At the HSE06 ΔSCF on r2SCAN geometries level, N on O's site next to a vacancy of O in α-Al2O3 (R-3c) (charge +3, atom: Al with 3 O at 1.75 to 1.76 Å and 1 N at 1.80 Å, 1.8 Å from the defect) (remark: such values missed their lab check, which had only other elements) shows an Al 2p core-level shift relative to the perfect crystal of 0.75 eV.
According to r2SCAN ΔSCF, a C–H defect pair (C_N–Hᵢ) in aluminum nitride (charge 0, atom: Al with 3 N at 1.89 to 1.90 Å and 1 C at 1.94 Å, 1.9 Å from the defect) (remark: such values missed their lab check, which had only other elements) has an Al 2p core-level shift relative to the perfect crystal of 0.10 eV, an initial-state Al 2p binding-energy shift with respect to the pristine crystal of 0.16 eV and a ΔEB(Al 2p) due to final-state effects (vs. the pristine host) of -0.06 eV.